First-principles data

DD-RSH-CAM with spin-orbit coupling predicts that LiGaO<sub>2</sub> in P4<sub>1</sub>2<sub>1</sub>2 has an offset of the lowest direct gap above the band gap calculated with DD-RSH-CAM of 0.00 eV.

DD-RSH-CAM with spin-orbit coupling predicts that RbAgSe in P6<sub>3</sub>/mmc has an offset of the lowest direct gap above the band gap calculated with DD-RSH-CAM of 0.00 eV.

DD-RSH-CAM with spin-orbit coupling gives CsSr<sub>2</sub>Br<sub>4</sub>Cl in I4/mcm an offset of the lowest direct gap above the band gap calculated with DD-RSH-CAM of 0.00 eV.

DD-RSH-CAM with spin-orbit coupling gives Rb2CaCdBr6 in Fm-3m an offset of the lowest direct gap above the band gap calculated with DD-RSH-CAM of 0.00 eV.

DD-RSH-CAM with spin-orbit coupling gives K<sub>3</sub>ZnH<sub>5</sub> in I4/mcm an offset of the lowest direct gap above the band gap calculated with DD-RSH-CAM of 0.05 eV.

DD-RSH-CAM with spin-orbit coupling predicts that Cs<sub>2</sub>PoI<sub>6</sub> in Fm-3m has an offset of the lowest direct gap above the band gap calculated with DD-RSH-CAM of 0.02 eV.

DD-RSH-CAM with spin-orbit coupling predicts that LiBaAs in P-6m2 has an offset of the lowest direct gap above the band gap calculated with DD-RSH-CAM of 0.00 eV.

DD-RSH-CAM with spin-orbit coupling gives Mg2SnS4 in I-4 an offset of the lowest direct gap above the band gap calculated with DD-RSH-CAM of 0.00 eV.

DD-RSH-CAM with spin-orbit coupling predicts that Zn<sub>4</sub>N<sub>2</sub>ICl in Pmn2<sub>1</sub> has an offset of the lowest direct gap above the band gap calculated with DD-RSH-CAM of 0.08 eV.

DD-RSH-CAM with spin-orbit coupling predicts that Cs5(N3)Se2 in I4/mcm has an offset of the lowest direct gap above the band gap calculated with DD-RSH-CAM of 0.00 eV.

DD-RSH-CAM with spin-orbit coupling gives Ge2SeS in Pmn21 an offset of the lowest direct gap above the band gap calculated with DD-RSH-CAM of 0.15 eV.

DD-RSH-CAM with spin-orbit coupling gives Tl4BrCl3 in Im-3m an offset of the lowest direct gap above the band gap calculated with DD-RSH-CAM of 0.00 eV.